At the TASK level, a C dangling bond (backed by three Si) with added SH near the interface of SiO2 on the polar faces of 4H-SiC (at a depth of 0.9 Å in 4H-SiC, measured from interface 2 between its C face (0001̄) and SiO₂) (remark: one site in one model; shallow levels aren't counted; a lower structure may be missing) shows a favoured charge state with the Fermi energy at the 4H-SiC VBM of 1 e and a thermodynamically stable charge state with the Fermi level at the 4H-SiC CBM of 0.00 e.